formula, space group, case, method, remark, theoretical smallest direct gap [eV]
Be8CoIrAl2, P-4m2, +0.5% [100] uniaxial strain, PBEsol0, "doubtful: the k-points may have missed a band edge, or a crossing of bands", 1.633